Computed values

According to DD-PBE0 on HSE06 geometries, Ga incorporated on the Zr sublattice neighboring F incorporated on the O sublattice (GaZr–FO) in monoclinic zirconia (space group P2_1/c, #14) (charge +1, spin 1/2, on the O site with 3 Zr at a mean 2.09 Å, about C1 symmetry, nucleus: F with 2 Zr at 2.10 to 2.12 Å and 1 Ga at 2.40 Å, part of the defect, 2.78 Å from the atom with the most spin) (remark: a lower, rearranged state exists) has a ¹⁹F isotropic hyperfine interaction A_iso of -3.47 MHz, an anisotropic ¹⁹F hyperfine constant b (A∥ = a + 2b) of 4.18 MHz and a ∫(ρ↑ − ρ↓) dV over the atom's Voronoi cell of 0.000 electrons.
According to DD-PBE0 on HSE06 geometries, Ti incorporated on the Hf sublattice neighboring F incorporated on the O sublattice (TiHf–FO) in hafnon (hafnium silicate) (charge -1, spin 1, about Cs symmetry, nucleus: F with 1 Si at 1.65 Å and 1 Hf at 2.24 Å, part of the defect, 2.75 Å from the atom with the most spin) has a ¹⁹F isotropic hyperfine interaction A_iso of 136 MHz, an anisotropic ¹⁹F hyperfine constant b (A∥ = a + 2b) of 10.8 MHz and a ∫(ρ↑ − ρ↓) dV over the atom's Voronoi cell of 0.033 electrons.
According to HSE06, C on O's site next to F on O's site in HfZrO4 (space group Pc) (polar orthorhombic phase, Hf and Zr in alternate (001) planes, charge -2, spin 1/2, on the O site with 1 Hf and 2 Zr at a mean 2.11 Å and the O site with 2 Hf and 2 Zr at a mean 2.19 Å, about C1 symmetry, nucleus: F with 2 Zr at 2.14 to 2.37 Å and 1 Hf at 2.27 Å, part of the defect, 2.14 Å from the atom with the most spin) (remark: in a test radical the isotropic part was over 25% off the all-electron value) has a ¹⁹F isotropic hyperfine interaction A_iso of -3.35 MHz and an anisotropic ¹⁹F hyperfine constant b (A∥ = a + 2b) of 9.92 MHz.
At the r²SCAN on HSE06 geometries level, F on O's site next to N on O's site in ZrSiO4 (space group I41/amd) (charge -1, spin 1/2, about Cs symmetry, nucleus: F with 1 Si at 1.67 Å and 2 Zr at 2.26 to 2.57 Å, part of the defect, 2.26 Å from the atom with the most spin) (remark: this charge is never the stable one; in a test radical the isotropic part was over 25% off the all-electron value) shows a ¹⁹F isotropic hyperfine interaction A_iso of 12.2 MHz and an anisotropic ¹⁹F hyperfine constant b (A∥ = a + 2b) of 14.5 MHz.
At the PBEsol on HSE06 geometries level, N incorporated on the O sublattice neighboring F incorporated on the O sublattice (NO–FO) in θ-alumina (charge +1, spin 1/2, on the O site with 3 Al at a mean 1.83 Å and the O site with 3 Al at a mean 1.79 Å, about C1 symmetry, nucleus: F with 2 Al at 1.80 to 2.09 Å, part of the defect, 2.79 Å from the atom with the most spin) (remark: in a test radical the isotropic part was over 25% off the all-electron value) shows a ¹⁹F isotropic hyperfine interaction A_iso of 3.73 MHz and an anisotropic ¹⁹F hyperfine constant b (A∥ = a + 2b) of 7.84 MHz.